## glassy InGaZnO<sub>4</sub>, Ga atom (bonded to 5 O; 2.89 Å from the defect) at interstitial H (charge +1; as a hydroxyl; nearest metals Zn at 2.3 Å, Zn at 2.3 Å, Zn at 2.5 Å, In at 2.6 Å and Ga at 2.9 Å)
r2SCAN results
remark: such values missed their lab check; a learned potential made the glass
NQCC C_Q for Ga-71: 17.8 MHz
EFG asymmetry parameter η: 0.40

## bare Cu(111) surface, reaction HfCpCl3 → Hf(C5H5)Cl2* + Cl* (HfCpCl3 = trichloro(cyclopentadienyl)hafnium), 0.88 nm² of surface per supercell
rev-vdW-DF2//r²SCAN+rVV10 results
remark: not checked against measurements
reaction energy to the adsorbed products, relative to the separated reactants: -0.76 eV

## α-MoO<sub>3</sub>(010)-supported Ru_4 cluster (bare support), prior to any reaction with the substrate
r²SCAN+rVV10 results
remark: this method missed its lab check; an atom lies within the surface
energy of the heaped or upright form less the flat-lying form: 0.94 eV

## gaseous benzotriazole, N atom (bonded to N and C), free molecule
r²SCAN on r²SCAN+rVV10 geometries results
initial-state Bader charge of N (no core hole): -0.56 e
Bader charge of N with the core hole (hole charge included): -0.69 e

## pristine Ru(0001), C atom (bonded to 2 H, O and C) of intact adsorbed BuOH, adsorbed at a surface density of 0.99 × 10¹⁴ per cm²
PBEsol ΔSCF on r²SCAN+rVV10 geometries results
remark: its lab check passed, but had no case like this
Fermi-referenced C 1s XPS binding energy calibrated to a single measured peak: 286.25 eV

## O vacancy with 2 La in place of Zr and Hf beside it near the interface of orthorhombic Hf0.5Zr0.5O2(100) on amorphous SiO2, located 0.7 Å inside the orthorhombic Hf<sub>0.5</sub>Zr<sub>0.5</sub>O<sub>2</sub> layer from interface 1
HSE06 results
remark: one site in one model
net spin polarization N↑ − N↓ in charge state 0: 0.00 μB

## Si(111) with a single hydrogen atom chemisorbed on each first-layer silicon atom, etch step (*Si)SiI3 → *SiI + SiI2(g) (SiI2 leaving), simulation box with 1.15 nm² in-plane area
transition-state theory on RPBE//r²SCAN+rVV10 results
remark: r2SCAN+rVV10 missed its lab check on barriers
log10 of the barrier-crossing rate constant in s⁻¹ at 25 °C: -8.5
log10 of the barrier-crossing rate constant in s⁻¹ at 250 °C: 0.7
log10 of the barrier-crossing rate constant in s⁻¹ at 600 °C: 5.6

## interstitial H in amorphous In-Ga oxide (In:Ga = 3:1), 180-atom sample no. 4
HISS results
remark: a learned potential made the glass; the activation energy is too high, to judge by measurements; the highest saddle's energy is only estimated
percolation barrier for migration, referenced to the deepest site, charge +1: 1.16 eV

## free pair of neutral platinum and lead atoms, lowest-energy electronic solution found, head-on encounter, energy as E<sub>CM</sub>
scalar-relativistic CCSD(T) results
remark: not checked against measurements
turning-point distance for a collision energy of 300 eV: 1.059 Å

## CH<sub>3</sub>CH<sub>2</sub>CH<sub>3</sub> adsorbate on Mo<sub>3</sub>Si(110), Si-terminated
detailed balance with unit sticking on optB88-vdW//rev-vdW-DF2 results
remark: the same calculation in rev-vdW-DF2 missed its lab check on binding energies
log10 of the desorption rate constant in s⁻¹ at 200 °C: 11.0
log10 of the desorption rate constant in s⁻¹ at 300 °C: 11.7
log10 of the desorption rate constant in s⁻¹ at 400 °C: 12.1

## α-Al<sub>2</sub>O<sub>3</sub> [R-3c, No. 167], substitutional W on the Al site
r²SCAN with HSE06 band edges results
ZPL energy for hole capture by the 0 charge state: 4.35 eV
structural relaxation energy after a defect of charge 0 captures a hole: 1.12 eV
average phonon energy for hole capture in charge state 0: 95 meV
lower bound on the electron–phonon coupling strength (Huang–Rhys S) for hole capture at defect charge 0: 11.8
classical NMP hole-capture barrier (initial charge state 0): 2.31 eV
emission linewidth at room temperature for hole capture by the 0 charge state: 0.79 eV

## Al<sub>5</sub>W [P6<sub>3</sub>22, No. 182], (0001) slab, outer planes as cut: Al2W/Al3/Al2W/Al3 at depths of 0.0/2.2/4.4/6.6 Å
r²SCAN+rVV10//rev-vdW-DF2 results
remark: not checked against measurements
surface energy per unit area (at mid-range chemical potentials): 2.37 J/m²

## a-SiO<sub>2</sub> (4.1 OH/nm²), C atom (in C2H6HfO2; bonded to 3 H and O; 3.2 Å above the adsorbate-free surface's top heavy atom) of the adsorbed product of the step O-H* + O-Hf(OMe)3* → (O)2Hf(OMe)2* + MeOH (earlier: Hf(OMe)4 monomer binds at O-H and loses OMe as MeOH), adsorbed at a surface density of 0.69 × 10¹⁴ per cm²
r²SCAN ΔSCF on r²SCAN+rVV10 geometries results
remark: its lab check passed, but had no case like this; one small patch, and a learned potential made the glass; the surface is metastable, as it has a lower form; the product may have lower forms
C 1s binding energy (referenced to the vacuum level of the adsorbate-free surface, calibrated to one measured line): 292.33 eV

## Cu at the Σ5 (310)[001] symmetric tilt grain boundary in fcc Al, interstitial, 0.99 solute atoms per nm²
LAK + Landauer transport results
remark: the same calculation in r2SCAN missed its lab check on pure metals' clean boundaries; may not be converged
RA_doped − RA_clean: -0.003 fΩ m²
RA product: 0.348 fΩ m²
mean electron reflectivity: 32.9 %
conductance per area from the Landauer formula: 0.9457 ×10¹⁵ S/m²

## NiSi<sub>2</sub>, (021) slab, fluorite structure, unreconstructed, terrace ending in a whole Si-Ni-Si layer, vicinal to (111), second lowest-energy edge termination in PBEsol at midway chemical potentials, whose least coordinated atom is Ni with 4 neighbours, with 1 fewer Si atom per period than the crystal and its terraces would have
PBEsol results
remark: not checked against measurements
surface energy per unit area (chemical potentials midway between the pure elements' limits): 1.56 J/m²

## bare (001) surface of the monoclinic polymorph of WO<sub>3</sub>, ordered monolayer of the thiol C4H10S (R-SH → RS* + H*, R = butyl, H* on a surface anion), molecular coverage 1.84 nm⁻², 1 per periodic cell
r²SCAN+rVV10 on rev-vdW-DF2 geometries results
remark: not checked against measurements; protons moved, so the layer isn't quite the equation's product
reaction energy per molecule relative to the uncoated surface and gas-phase molecules (negative = favorable): -1.25 eV

## zinc-blende GeSi [F-43m, No. 216], substitutional C on the Si site neighboring interstitial H, an ordered alloy, charge 0, spin 1/2, about C3v symmetry, nucleus: Ge with 4 Si at 2.40 to 2.41 Å, 3.92 Å from the atom with the most spin, mean of 6 alike
HSE06 results
remark: the isotropic part lacks core polarization
isotropic component of the germanium-73 hyperfine tensor: -3.24 MHz
⁷³Ge anisotropic hf coupling A<sub>aniso</sub> (A∥ = A<sub>iso</sub> + 2A_aniso): -0.17 MHz

## bare (100) face of MgO, F atom (bonded to C, and to Mg of the surface; one of 2 alike) of intact adsorbed CF2, adsorbed at a surface density of 0.71 × 10¹⁴ per cm²
PBEsol ΔSCF on r²SCAN+rVV10 geometries results
remark: its lab check passed, but had no case like this; at best metastable, as a reacted form is lower
F 1s binding energy (referenced to the vacuum level of the adsorbate-free surface, calibrated to one measured line): 690.64 eV

## GaLaPt [Pnma, No. 62], geometry optimized at the r²SCAN level, axis convention b < a < c
PBEsol results
ballistic-limit conductance per cross-sectional area, current crossing the (111) plane: 0.357 ×10¹⁵ S/m²

## free pair of neutral xenon and tungsten atoms, lowest state found, referenced to the free atoms
scalar-relativistic PBE0 results
remark: not checked against measurements
interaction energy at a separation of 0.9 Å: 498.3 eV
interaction energy at a separation of 1 Å: 321.3 eV
interaction energy at a separation of 1.1 Å: 211.1 eV

## reaction MoH2(EtCp)2* + O* → MoH2(EtCp)* + cyclo[C(CH2CH3)(O)CHCHCHCH]* on Mo(110)
harmonic transition-state theory on optB88-vdW//rev-vdW-DF2 results
remark: the same calculation in rev-vdW-DF2 missed its lab check on barriers; the saddle is only one stage's, and another may be higher; the barrier may be too low, as DFT didn't follow the whole path; DFT didn't follow the whole path
log10 of the site-normalized forward rate constant in s⁻¹ at unit coverages, 200 °C: -8.7
log10 of the site-normalized forward rate constant in s⁻¹ at unit coverages, 300 °C: -5.0
log10 of the site-normalized forward rate constant in s⁻¹ at unit coverages, 400 °C: -2.4
log10 k<sub>b</sub> (s⁻¹ per site, unit coverages) at 300 °C: 5.4

## AlN(10-10) with each surface Al terminated by one F and each surface N by one H, etch step *AlF + *NH + HCl(g) → *AlF-Cl + *NH-H (HCl splitting its H-Cl bond over AlF and NH), simulation box with 0.93 nm² in-plane area
rev-vdW-DF2//r²SCAN+rVV10 results
remark: not checked against measurements
energy of adsorption before reaction (negative = favourable): -0.37 eV
relative energy of the product (separated reactants = 0): 1.64 eV

## the gas-phase reaction V(OtBu)4 + NH3 → V(NH2)(OtBu)3 + tBuOH
transition-state theory on r²SCAN-D4//PBE0-D3(BJ) results
remark: not checked against measurements; the barrier from the reactants' complex may be much higher
common logarithm of the pseudo-unimolecular rate constant in s⁻¹ at 200 °C with the co-reactant at 100 Pa: -6.6
common logarithm of the pseudo-unimolecular rate constant in s⁻¹ at 300 °C with the co-reactant at 100 Pa: -5.0
common logarithm of the pseudo-unimolecular rate constant in s⁻¹ at 400 °C with the co-reactant at 100 Pa: -3.8

## a-InGaZnO (In:Ga:Zn = 3:1:2), O atom (bonded to 2 In and 2 Zn; 3.19 Å from the defect) at an O vacancy holding one H (charge -1; as H on metal; the missing O was bonded to 3 In and 1 Zn; nearest metals In at 1.7 Å, In at 2.1 Å, In at 2.5 Å, In at 2.7 Å and Zn at 3.7 Å)
HSE06 on r²SCAN geometries results
remark: such values missed their lab check; a learned potential made the glass; it may ionize in a larger cell; metals trap two of the electrons, and in HSE06 such forms are almost never as stable as charge +1
¹⁷O QCC (C_Q): -1.61 MHz

## layered hexagonal (held flat) Al0.67Sc0.33N with La on 8.33% of the cation sites, stress-free, one quasi-random Al28Sc16La4N48 cell
r²SCAN+rVV10 results
Q<sub>Bader</sub>(Al), mean: 2.50 e
Q<sub>Bader</sub>(Sc), mean: 1.88 e
Q<sub>Bader</sub>(La), mean: 1.76 e
Q<sub>Bader</sub>(N), mean: -2.23 e

## β-Si<sub>3</sub>N<sub>4</sub>(0001) with 6.0 OH/nm² and 6.0 NH/nm², reaction Ru(tmm)(CO)3 → Ru(tmm)(CO)2* + CO (Ru(tmm)(CO)3 = tricarbonyl(trimethylenemethane)ruthenium), in-plane cell area 1.50 nm², pressure of the gas 10 Pa
transition-state theory on optB88-vdW//r²SCAN+rVV10 results
remark: r2SCAN+rVV10 missed its lab check on sticking probabilities; the slab has a lower form; with estimated vibrations
E<sub>a</sub>(from adsorbed state, 250 °C) in the Arrhenius rate law: 1.62 eV
log10 of the forward rate constant from the adsorbed state (s⁻¹) at 250 °C: -2.3
log10(k_−1/s⁻¹) for the reverse step at 250 °C: 8.0
log10 of the reactive uptake coefficient at 250 °C: -13.9

## the gas-phase reaction SnH3(NHMe) → SnH4 + HN=CH2
r²SCAN-D4//PBE0-D3(BJ) results
remark: not checked against measurements
single-step enthalpy barrier at 298 K: 252.2 kJ/mol

## gaseous InC4H12NO in the saturated vapor over solid In2(C2H6NO)2(Me)4 (C2H6NO has SMILES CN(C)[O-]), molecular crystal, SG P21/c, 2 f.u./primitive cell, hypothetical packing modeled on the Ga analog
rev-vdW-DF2 results
remark: this method missed its lab check on differences between like compounds; melting and decomposition are ignored; this method overstates metal-organics' vapor pressures, on average over tenfold; the real compound may be bridged, and far less volatile; this functional's sublimation energies depend on the pseudopotentials
mole fraction at T(P<sub>vap</sub> = 1 Torr): 0.00063

## the gas-phase ion-pair formation e⁻ + RuCpMe → RuMe⁺ + Cp⁻ + e⁻
PBE0-D3(BJ)//ωB97X-D3(BJ) results
remark: not checked against measurements; a ground state's spin is unsure
E<sub>th</sub> (thermochemical, 0 K): 9.46 eV

## amorphous HfO2 with 6.7 OH per nm², reaction HfCpCl3 → Hf(C5H5)Cl2* + Cl* (HfCpCl3 = trichloro(cyclopentadienyl)hafnium), 1.19 nm² cell
optB88-vdW//r²SCAN+rVV10 results
remark: not checked against measurements; one patch of a glass that a learned potential made
reaction energy to the adsorbed products, relative to the separated reactants: -1.94 eV

## Sc-doped wurtzite AlN with Sc on 29.2% of cation sites, zero pressure, one Al<sub>34</sub>Sc<sub>14</sub>N<sub>48</sub> SQS, single-domain state
HSE06 results
piezoelectric tensor element e33: 2.33 C/m2
piezoelectric tensor element e31: -0.72 C/m2
piezoelectric tensor element e15: -0.25 C/m2
e<sub>31</sub>,eff of a substrate-clamped thin film: -2.05 C/m2

## ScSi [Cmcm, No. 63], Sc-site vacancy
r2SCAN results
remark: not checked against measurements
pressure derivative of the migration enthalpy, ∂H<sub>m</sub>/∂p, for hops along b: 9.8 Å3
ν<sub>0</sub> (Vineyard), b-axis hop: 18 THz
modulus of the imaginary phonon frequency at the saddle-point configuration, jump along [010]: 5.1 THz